Calculated properties

gaseous Ru(Me-amd)(CO), name: carbonyl(N,N'-dimethylacetamidinato)ruthenium by ωB97M-V//ωB97X-D3(BJ) → GS spin multiplicity 2